First-principles data

With r²SCAN+rVV10, we obtain for Cu3GeSe4 (101) in I-42m a surface formation energy of 0.65 J m⁻².